compound & space group & method & remark & ΔE$_{mix}$ vs. I4/mmm Pd$_8$Al and I4/mmm Ag$_8$Al [meV per atom] \\
\hline
AlPdAg$_7$ & Imm2 & LDA & doubtful: it includes the strain energy of another functional's geometry & -13.64 \\